Computed values

Al<sub>3</sub>Y<sub>5</sub>C<sub>4</sub> (P4/mbm) was studied in DFT (r2SCAN), where its absorption of a small sphere in water (400 to 700 nm) equals 14 μm²/μm³ and its absorption of a small sphere in water (700 to 1350 nm) equals 5.5 μm²/μm³.
Within DFT (r2SCAN), Ga<sub>4</sub>PdIrSc<sub>2</sub> (Amm2) is found to have an absorption of a small sphere in water (400 to 700 nm) of 16 μm²/μm³ and an absorption of a small sphere in water (700 to 1350 nm) of 5.9 μm²/μm³.